First-principles data

r²SCAN gives Y2CuAu3Si4 (P-4m2) an absorption cross section per particle volume (C_abs/V) for a small sphere immersed in water, 400 to 700 nm of 13 μm²/μm³ and an absorption cross section per particle volume (C_abs/V) for a small sphere immersed in water, 700 to 1350 nm of 5.3 μm²/μm³.